| formula | system | theory | remark | result |
|---|---|---|---|---|
| substitutional Ta on the Ru site in amorphous Ru46W28N26 | arithmetic mean over sites | RPBE on r²SCAN geometries | not checked against measurements; a learned potential made the glass; only 1 site gave a value; sites were chosen for an easy hop of the host's atom | energy gained on bringing a Ru vacancy from far away to a neighbouring site 0.21 eV; activation energy offset from ruthenium self-diffusion by vacancy hopping (migration energy difference minus vacancy binding energy) -1.04 eV |
| substitutional In on the Ru site in amorphous Ru80P20 | arithmetic mean over sites | RPBE on r²SCAN geometries | not checked against measurements; a learned potential made the glass; sites were chosen for an easy hop of the host's atom | energy gained on bringing a Ru vacancy from far away to a neighbouring site 0.51 eV |
| substitutional Si on the Ru site in amorphous Ru72B28 | arithmetic mean over sites | RPBE on r²SCAN geometries | not checked against measurements; a learned potential made the glass; some hops differ from the host atom's; sites were chosen for an easy hop of the host's atom | energy gained on bringing a Ru vacancy from far away to a neighbouring site 0.09 eV |
| P on Ru's site in amorphous Ru50Ta50 | mean over sites | r²SCAN | not checked against measurements; a learned potential made the glass; only 2 sites gave a value; sites were chosen for an easy hop of the host's atom | energy gained on bringing a Ru vacancy from far away to a neighbouring site 0.09 eV; Em into a neighbouring V_Ru 0.65 eV |
| B on Ru's site in amorphous Ru72B28 | mean over sites | r²SCAN | not checked against measurements; a learned potential made the glass; some hops differ from the host atom's; only 2 sites gave a value; sites were chosen for an easy hop of the host's atom | energy gained on bringing a Ru vacancy from far away to a neighbouring site 0.13 eV |
| substitutional Ta on the Ru site in amorphous Ru50Ti50 | arithmetic mean over sites | r²SCAN | not checked against measurements; a learned potential made the glass; sites were chosen for an easy hop of the host's atom | energy gained on bringing a Ru vacancy from far away to a neighbouring site -0.24 eV |
| substitutional V on the Ru site in amorphous Ru70Ta30 | arithmetic mean over sites | RPBE on r²SCAN geometries | not checked against measurements; a learned potential made the glass; sites were chosen for an easy hop of the host's atom | energy gained on bringing a Ru vacancy from far away to a neighbouring site 0.09 eV; Em into a neighbouring V_Ru 0.24 eV |
| Zr on Ru's site in amorphous Ru50Zr50 | mean over sites | r²SCAN | not checked against measurements; a learned potential made the glass; only 2 sites gave a value; sites were chosen for an easy hop of the host's atom | energy gained on bringing a Ru vacancy from far away to a neighbouring site -0.31 eV |